DFT results

Task: estimate the HSE03 result for CaNbB₄ in #191.
Answer: average DOS within approximately ±0.2 eV of the Fermi level 0.289 states/eV per atom

Task: estimate the PBEsol result for Sc3Fe2Au in P4/mmm.
Answer: frequency of the lowest Γ-point optical mode (negative values denote imaginary frequencies) 77.18 1/cm

Q: What does PBEsol+D3 give for C₂₀H₂₀AsF₆O₄S₁₂ in #2?
A: The average DOS within approximately ±0.4 eV of the Fermi level is 0.073 states/eV per atom.

Q: What does r²SCAN give for Mg₃YLu₂Co₂Au in #38?
A: The enthalpy of formation is -0.22 eV/atom.